DFT results

Task: estimate the the RPA on the volume (on r2SCAN's orbitals) result for ZrTiCo (Imma).
Answer: V0 (RPA) 16.32 Å³/atom